Computed values

When TiCuRhGa [#216] is calculated with SOGGA, the cell volume per atom is 14 Å3/atom.
We ran PET-MAD-S 1.6 (machine-learned potential) on RbKSb2F8 [#5] and found that its cell volume per atom is 19 Å3/atom.
When LiHSe (lithium hydroselenide) [#40] is calculated with optPBE-vdW, the cell volume per atom is 19 Å3/atom.
We ran DFT (r2SCAN) on Cs2Rb2Mg3CdP4 [#42] and found that its cell volume per atom is 28 Å3/atom.
We ran BLYP on YCu2Zn3 [#191] and found that its cell volume per atom is 16 Å3/atom.
We ran vdW-DF3-opt1 on MgAg2TiS4 [#121] and found that its cell volume per atom is 22 Å3/atom.
When AgRhSnS4 [Imma] is calculated with PET-OMAD-S (machine-learned potential), the cell volume per atom is 20 Å3/atom.
We ran DFT-PBEsol on Ta3CN2 [#38] and found that its cell volume per atom is 11 Å3/atom.
When ordered Sn0.1Ge0.9 [#160] is calculated with DFT (r2SCAN), the cell volume per atom is 24 Å3/atom.
When MgCd3S2Se2 [#160] is calculated with PET-OMat-S (machine-learned potential), the cell volume per atom is 22 Å3/atom.
We ran DFT-PBEsol on LaAuOSe [P4/nmm] and found that its cell volume per atom is 19 Å3/atom.
When In4AlAs2Bi3 [#44] is calculated with PET-OMAD-S (machine-learned potential), the cell volume per atom is 33 Å3/atom.
We ran PET-OMAD-S+D3(BJ) (machine-learned potential) on Mg2Zn4Se4STe [P1] and found that its cell volume per atom is 23 Å3/atom.
When Y3NiAl5 [#189] is calculated with DFT (r2SCAN), the cell volume per atom is 20 Å3/atom.
When BaHfAs2O8 [#12] (P = 4 GPa) is calculated with SevenNet-0 (machine-learned potential), the cell volume per atom is 15 Å3/atom.
We ran DFT (LDA) on CoTeI [#59] and found that its cell volume per atom is 25 Å3/atom.
When Mn3Ga2Al [#65] is calculated with DFT (r2SCAN), the cell volume per atom is 13 Å3/atom.
When Sb2AsP9 [#1] is calculated with rVV10, the cell volume per atom is 22 Å3/atom.
We ran DFT-PBEsol on MgZnK2F6 [Fm-3m] and found that its cell volume per atom is 13 Å3/atom.
We ran PET-OMat-S (machine-learned potential) on TaMoAu [#65] and found that its cell volume per atom is 17 Å3/atom.
We ran DFT-PBEsol on RbRaF6 [#200] (ε_[001] = +2%, uniaxial) and found that its cell volume per atom is 17 Å3/atom.
When ordered Sn0.5Ge0.5O2 [#14] is calculated with SOGGA, the cell volume per atom is 10 Å3/atom.
When Ga6Se5S [#156] (ε_[1-100] = +1.6%, uniaxial) is calculated with rVV10, the cell volume per atom is 25 Å3/atom.
When As4Se3 (tetraarsenic triselenide) [#62] is calculated with HSE06+D3(BJ), the cell volume per atom is 26 Å3/atom.